The (10-10) surface of wurtzite MgS in P63mc (13.9 Å film) was studied in r²SCAN, where its electron affinity equals 2.7 eV.
Within LDA, a sheet of MoSSe in P63mc (3 layers) (remark: doubtful) is found to have an electron affinity of 3.7 eV.
The (11-20) surface of Ga2AlAsSb2 in P3m1 (4.2 Å film) was studied in PBEsol, where its electron affinity equals 3.8 eV.
A sheet of Tl2O in R-3m (2 layers) was studied in r2SCAN+rVV10, where its electron affinity equals 3.9 eV.
Within HSE06@PBE, a two-dimensional crystal of BiSbS3 in R3m (thickness of 2 layers) (remark: doubtful) is found to have an electron affinity of 5.1 eV.
Within LDA, a two-dimensional crystal of gallium(II) sulfide in R3m (thickness of 4 layers) (remark: doubtful) is found to have an electron affinity of 4.3 eV.
A two-dimensional crystal of Hf3S4Se2 in Cm (thickness of 2 layers) was studied in PBE+D3(BJ), where its electron affinity equals 5.1 eV.
The (11-20) surface of lithium bismuthate in R-3c (10.9 Å thick film) was studied in PBE, where its electron affinity equals 7.2 eV.
Within r2SCAN+D3(BJ)-ATM, a two-dimensional crystal of ordered SnSe1.25S0.75 in Cm (1-layer slab) (remark: doubtful) is found to have an electron affinity of 5.3 eV.
Experiment gives InN (P63mc) an electron affinity of 5.8 eV (approximate). Within MS2, the (11-20) surface of wurtzite indium(III) nitride (7.1 Å thick film) is found to have an electron affinity of 4.8 eV.
The (11-20) surface of rhombohedral aluminium carbide in R-3m (5.0 Å thick film) was studied in B3LYP, where its electron affinity equals 3.7 eV.
Within r²SCAN, the (100) surface of PNbS4 in I-4 (8.4 Å thick film) (remark: doubtful: the cells may differ in a second way, such as a distortion that only some of them made, so their differences needn't come from the stated change) is found to have an electron affinity of 5.2 eV.